Calculated properties

DFT-PBEsol gives GeSi5 [#12] (remark: doubtful: it includes the strain energy of another functional's geometry) an E_f of 0.02 eV per atom. HSE06@PBE predicts that the (110) face of zinc-blende CdSe (slab thickness = 12.9 Å) has a theoretical smallest direct gap of 1.914 eV. As measured, bulk CdSe (sphalerite, F-43m) has a band gap of 1.7 eV (300 K, direct). DFT-PBEsol predicts that CsRbCd2Br6 [Fm-3m] has an E_f of -1.36 eV per atom. DFT-PBE predicts that a neutral S vacancy in a sheet of PtS2 (under +2% of biaxial strain in its plane, 36-atom cell) has a theoretical largest eigenvalue gap in the neighborhood of the Fermi level of 0.786 eV and a theoretical HOMO-LUMO energy gap ΔEHL of 0.786 eV. PET-OMAD-S (machine-learned potential) predicts that SnSi2Ge3 [#156] has an elastic tensor component C44 of 26.75 GPa. AM05 predicts that substitutional Cd on the Al site in AlAs (1 in every 27 substituted) (remark: doubtful) has a total spin magnetic moment of the cell of 0.000 μ_B and a maximum spin magnetic moment on a single atom of 0.000 μ_B. PBE0@PBE predicts that the (010) face of SiGe2N4 [#11] (slab thickness = 7.6 Å) has an electron affinity χ of 4.22 eV. DFT-r2SCAN predicts that the (100) face of Si3GeSn2 [#44] (H-capped slab of thickness 8.2 Å) has a slab thickness between the outermost non-H nuclei of 6.431 Å and a shortest distance between non-H atoms of 2.346 Å. DFT-PBE predicts that the (100) face of WRuO4 [#65] (slab thickness = 10.1 Å) (remark: doubtful: it includes the strain energy of another functional's geometry) has an E_surf of 1.52 J/m2. DFT-r2SCAN gives a two-dimensional crystal of Pb3Bi2Sb4Te12 an electron affinity χ of 4.26 eV. DFT-r2SCAN gives a sheet of TiWS2Se2 a work function of 6.03 eV. PBE+D3(BJ) gives ordered In0.5Al1.5O3 [#146] a directionally averaged hole effective mass (harmonic mean) of 2.248 m_e.